Sc$_4$Ru$_2$Cu in No. 166 was studied in DFT-r2SCAN, where its unscreened Drude plasma energy equals 3.23 eV, its smallest principal value of unscreened ħω_p equals 2.97 eV, its energy of the lowest plasmon mode equals 11.33 eV, its −ε$_1$/ε$_2$ at 633 nm equals 0.15, its solar absorptance of an opaque sample equals 42 % and its visible light transmittance of a 10 nm film equals 24 %.
C$_5$H$_{11}$NO$_5$ in No. 9 was studied in r2SCAN+rVV10, where its effective hole mass along the crystallographic c axis equals 3.2 m_e and its m$_h$* (⊥ bc plane) equals 25 m_e.
Within DFT-r2SCAN, TiCuAu$_4$ in No. 47 is found to have a modulus of rigidity of 34.2 GPa, a tensile modulus of 95.5 GPa, a Poisson's ratio of 0.40, a mass per unit volume of 15.2 g/cm3, a bulk modulus (K) of 152 GPa and an elastic anisotropy (universal index) of 3.0.
La$_2$Pt$_4$P$_3$ in No. 119 was studied in DFT-r2SCAN, where its bulk elastic modulus equals 150 GPa.
Sc$_4$Pt$_3$Zn in No. 166 was studied in DFT-r2SCAN, where its wavelength of the reflectance dip equals 450 nm and its reflectance at the local minimum of the reflection spectrum equals 24 %.
Rh2Al9 in P21/c was studied in DFT-r2SCAN, where its imaginary part of the interband dielectric function at 0.5 eV equals 59, its imaginary part of the interband dielectric function at 0.75 eV equals 40, its imaginary part of the interband dielectric function at 1 eV equals 40, its imaginary part of the interband dielectric function at 1.25 eV equals 41, its imaginary part of the interband dielectric function at 1.5 eV equals 35 and its imaginary part of the interband dielectric function at 2 eV equals 28.
Y$_2$Ni$_4$CuP$_3$ in No. 115 was studied in DFT-r2SCAN, where its imaginary part of the interband dielectric function at 0.5 eV equals 65, its imaginary part of the interband dielectric function at 0.75 eV equals 39, its imaginary part of the interband dielectric function at 1 eV equals 29, its imaginary part of the interband dielectric function at 1.25 eV equals 20, its imaginary part of the interband dielectric function at 1.5 eV equals 20 and its imaginary part of the interband dielectric function at 2 eV equals 12.
Sr$_2$Mg$_3$Al in No. 166 was studied in DFT-r2SCAN, where its unscreened Drude plasma energy equals 4.33 eV, its smallest principal value of unscreened ħω_p equals 4.03 eV, its energy of the lowest plasmon mode equals 10.25 eV, its −ε$_1$/ε$_2$ at 633 nm equals 1.1, its solar absorptance of an opaque sample equals 29 % and its visible light transmittance of a 10 nm film equals 43 %.